Calculated properties

* wurtzite AlN (P63mc), interstitial N next to interstitial N, charge -2, Cs symmetry: PBEsol at r²SCAN's lattice smallest bond length r(N–N) in the defect center 1.511 Å, d(N–N), 2nd shortest at the defect 1.531 Å